Calculated properties

Formula & Space group & Theory & Remark & θ$_{D}$ from the mean sound velocity [K] \\
\hline
tetragonal intermetallic MgAgZn$_{2}$ & I$\bar{4}$m2 & PBEsol & - & 226.3 \\
tetragonal Li$_{2}$TlGaSe$_{4}$ (lithium thallium gallium selenide) & I$\bar{4}$ & PBEsol & - & 189.8 \\
tetragonal B$_{2}$CSe & I$\bar{4}$2d & r2SCAN & - & 963.5 \\
tetragonal CaMgAsH & P4/nmm & LDA+SOC & - & 401.7 \\
Zr2Fe2Al & Immm & HSE12 & - & 379.6 \\
monoclinic InHgBi$_{2}$As$_{2}$ (indium mercury bismuth arsenide) & Pm & PBEsol & - & 137.7 \\
tetragonal intermetallic Ti$_{2}$MoRu & P4/mmm & PBEsol & - & 429.5 \\
orthorhombic AgSbSn & Pmc2$_{1}$ & PET-OMat-S (machine-learned potential) & - & 114.2 \\
monoclinic BaCuScSe$_{3}$ (barium copper scandium selenide) & P2$_{1}$/m & PBEsol & - & 267.8 \\
trigonal ZrSiC$_{2}$ & P3m1 & SOGGA11 & - & 479.4 \\
hexagonal Y$_{3}$TiB$_{8}$ (yttrium titanium boride) & P6/mmm & PET-OMAD-S (machine-learned potential) & - & 834.6 \\
monoclinic VTaGe$_{4}$ (vanadium tantalum germanide) & C2/m & PBEsol & - & 471.4 \\
monoclinic MgLa$_{2}$TiO$_{6}$ (magnesium lanthanum titanium oxide) & C2/m & PBEsol & - & 530.9 \\
rhombohedral intermetallic NbIr$_{3}$ & R$\bar{3}$m & r2SCAN & - & 464.8 \\
orthorhombic Ga$_{2}$AlAsSb$_{2}$ & Imm2 & PET-OMat-S (machine-learned potential) & - & 277.1 \\
Cs4TlF5 & I4 & PBEsol & - & 156.9 \\
rhombohedral K$_{2}$PbGeBr$_{6}$ & R3 & LDA & doubtful: it relaxed to a cell whose proportions differ from the given one's by over 8% & 129.0 \\
AuAgCu & I4mm & PBEsol & - & 216.7 \\
Ca2LaY & P4mm & PBEsol & - & 194.7 \\
trigonal KNaAsH & P3m1 & PBEsol & - & 219.8 \\
rhombohedral CuZr$_{2}$N (copper zirconium nitride) & R$\bar{3}$m & PBEsol & - & 465.9 \\
Al4PtNi & Cmmm & r2SCAN & - & 321.6 \\
cubic intermetallic TiPdNiAl & F$\bar{4}$3m & PBEsol & - & 351.8 \\
orthorhombic ZrVNiSi$_{3}$ (zirconium vanadium nickel silicide) & Amm2 & PBEsol & - & 480.7 \\
trigonal Mg$_{3}$Cd$_{3}$SeTe$_{5}$ & P3m1 & PBEsol & - & 170.3 \\
tetragonal AgAl$_{3}$As$_{2}$Te$_{2}$ & P$\bar{4}$m2 & r2SCAN & - & 264.4 \\
Sc4NS3 & Cmmm & HSE06 & - & 616.0 \\
trigonal CdPb$_{2}$Se$_{3}$ (cadmium lead selenide) & P$\bar{3}$m1 & HSE06 & - & 187.2 \\
La2PtS & R-3m & PBEsol & - & 206.1 \\
orthorhombic intermetallic Ca$_{2}$RhAgGa & Imm2 & HSE06 & - & 258.6 \\
hexagonal LiSrAs (lithium strontium arsenide) & P$\bar{6}$m2 & PBEsol & - & 309.2 \\
CsK3Au2As2 & Pm & PBEsol & - & 135.6 \\